Simulation summary

| Formula | Space group | Theory | Result |
|---|---|---|---|
| tetragonal SrScRh₂ | P4/mmm | r2SCAN | shortest Sc–Rh bond length 2.76 angstrom; shortest Sr–Rh bond length 3.15 angstrom |
| monoclinic Ta₂MoTe₆ | C2/m | r2SCAN+rVV10 | shortest Ta–Te bond length 2.65 angstrom; shortest Mo–Te bond length 2.80 angstrom |
| tetragonal SrPdPtSi₂ | I4̄m2 | r2SCAN | shortest Pd–Si bond length 2.47 angstrom; shortest Pt–Si bond length 2.47 angstrom; shortest Sr–Si bond length 3.30 angstrom |
| monoclinic LiCr₂(PO₄)₃ | Cc | r2SCAN+U | shortest P–O bond length 1.51 angstrom; shortest Cr–O bond length 1.85 angstrom; shortest Li–O bond length 2.09 angstrom |
| tetragonal Fe₂Co₃ | I4/mmm | r2SCAN | shortest Fe–Co bond length 2.43 angstrom |
| hexagonal BaNi₃ | P6₃/mmc | r2SCAN | minimum Ni–Ni interatomic distance 2.37 angstrom; shortest Ba–Ni bond length 2.86 angstrom |
| orthorhombic Sc₃Ni₂Ge₃ | Cmcm | r2SCAN | shortest Ni–Ge bond length 2.33 angstrom; shortest Sc–Ge bond length 2.81 angstrom |
| SrCaGa2Si2 | P63/mmc | r2SCAN | shortest Ga–Si bond length 2.44 angstrom; shortest Ca–Ga bond length 3.05 angstrom; shortest Sr–Si bond length 3.25 angstrom |
| CaPd2InGa | P4/nmm | r2SCAN | shortest Pd–Ga bond length 2.44 angstrom; shortest Pd–In bond length 2.74 angstrom; shortest Ca–Pd bond length 3.29 angstrom |
| Nb3CuN | Cmcm | r2SCAN | shortest Nb–N bond length 2.15 angstrom; shortest Nb–Cu bond length 2.63 angstrom |
| monoclinic KDyW₂O₈ | - | r2SCAN | shortest W–O bond length 1.78 angstrom; shortest Dy–O bond length 2.27 angstrom; shortest K–O bond length 2.78 angstrom |
| Sc3Ru2Ga | P4/mmm | r2SCAN | shortest Sc–Ru bond length 2.73 angstrom; shortest Sc–Ga bond length 2.90 angstrom |
| orthorhombic Ag₈BSe₆ | Pmn2₁ | r2SCAN | shortest B–Se bond length 2.06 angstrom; shortest Ag–Se bond length 2.57 angstrom |
| La8GaGe2 | C2/m | r2SCAN | shortest La–Ga bond length 3.14 angstrom; shortest La–Ge bond length 3.18 angstrom |
| orthorhombic Hf₄Ti₃Nb | Pmm2 | r2SCAN | minimum Ti–Ti interatomic distance 2.73 angstrom; shortest Ti–Nb bond length 2.78 angstrom; shortest Hf–Ti bond length 2.91 angstrom; shortest Hf–Nb bond length 2.92 angstrom |
| ScPtZn11 | C2/m | r2SCAN | minimum Zn–Zn interatomic distance 2.53 angstrom; shortest Pt–Zn bond length 2.54 angstrom; shortest Sc–Zn bond length 3.06 angstrom |
| tetragonal CsRbCa₂Sb₂ | P4mm | r2SCAN+rVV10 | shortest Ca–Sb bond length 3.15 angstrom; shortest Cs–Sb bond length 3.80 angstrom; shortest Rb–Sb bond length 3.82 angstrom |
| tetragonal BaNiRhGe₂ | I4̄m2 | r2SCAN | shortest Ni–Ge bond length 2.39 angstrom; shortest Rh–Ge bond length 2.39 angstrom; shortest Ba–Ge bond length 3.44 angstrom |
| hexagonal Ti₆ZnBi | P6̄m2 | r2SCAN | minimum Ti–Ti interatomic distance 2.83 angstrom; shortest Ti–Bi bond length 2.92 angstrom; shortest Ti–Zn bond length 2.92 angstrom |
| cubic MoMn₄Ir | F4̄3m | r2SCAN | minimum Mn–Mn interatomic distance 2.37 angstrom; shortest Mn–Ir bond length 2.79 angstrom; shortest Mo–Mn bond length 2.79 angstrom |
| hexagonal YMn₄B | P6/mmm | r2SCAN | shortest Mn–B bond length 2.14 angstrom; minimum Mn–Mn interatomic distance 2.60 angstrom; shortest Y–Mn bond length 3.04 angstrom |
| monoclinic MgFe₄(PO₄)₄ | Pm | r2SCAN+U | shortest P–O bond length 1.49 angstrom; shortest Fe–O bond length 1.91 angstrom; shortest Mg–O bond length 1.95 angstrom |
| monoclinic LiTlMn₂Br₆ | C2/c | r2SCAN+U+rVV10 | shortest Li–Br bond length 2.48 angstrom; shortest Mn–Br bond length 2.48 angstrom; shortest Tl–Br bond length 3.23 angstrom |
| tetragonal CaHfIr | P4/nmm | r2SCAN | shortest Hf–Ir bond length 2.65 angstrom; shortest Ca–Ir bond length 3.18 angstrom |
| tetragonal Ta₃W₅ | P4/mmm | r2SCAN | minimum W–W interatomic distance 2.73 angstrom; shortest Ta–W bond length 2.78 angstrom |
| orthorhombic Y₃Zn₃Si | Imm2 | r2SCAN | shortest Zn–Si bond length 2.40 angstrom; minimum Zn–Zn interatomic distance 2.49 angstrom; shortest Y–Zn bond length 3.00 angstrom; shortest Y–Si bond length 3.02 angstrom |
| Cs2SrVCl6 | Fm-3m | r2SCAN+U+rVV10 | shortest V–Cl bond length 2.49 angstrom; shortest Sr–Cl bond length 2.81 angstrom; shortest Cs–Cl bond length 3.75 angstrom |
| monoclinic Ba₂Sr₂Ag₃ | C2/m | r2SCAN | minimum Ag–Ag interatomic distance 2.82 angstrom; shortest Sr–Ag bond length 3.18 angstrom; shortest Ba–Ag bond length 3.41 angstrom |
| monoclinic Ag₂SbBr₅ | Cm | r2SCAN+rVV10 | shortest Ag–Br bond length 2.54 angstrom; shortest Sb–Br bond length 2.55 angstrom |
| Pd8As | I4/mmm | r2SCAN | shortest Pd–As bond length 2.72 angstrom; minimum Pd–Pd interatomic distance 2.72 angstrom |
| tetragonal HfPd₆Cu | P4/mmm | r2SCAN | minimum Pd–Pd interatomic distance 2.74 angstrom; shortest Pd–Cu bond length 2.75 angstrom; shortest Hf–Pd bond length 2.78 angstrom |
| olivine MgCoSiO₄ | - | r2SCAN+U | shortest Si–O bond length 1.61 angstrom; shortest Co–O bond length 2.06 angstrom; shortest Mg–O bond length 2.06 angstrom |